Computed values

formula, space group, system, functional, remark, result
Ti₂SnPb₃O₉, "Cm, monoclinic", [010] axis strained uniaxially by -1%, LDA, doubtful: the cell may not be fully relaxed, reciprocal of the direction-averaged inverse hole effective mass 0.572 m₀; energy difference ΔE with respect to the unstrained lattice 0.918 meV atom⁻¹; uniaxial normal stress (compression negative) -2.369 GPa
ReW₃V₄Zr₄, "C2/m, monoclinic", [100] axis strained uniaxially by +1%, PET-OMat-S (machine-learned potential), -, volume 18 Å3/atom
VTiO₄, "I4̄m2, tetragonal", -, LDA, -, volume 11 Å3/atom
perovskite MgKF₃, "Pm3̄m, cubic", -, MS2, doubtful, reciprocal of the direction-averaged inverse hole effective mass 2.556 m₀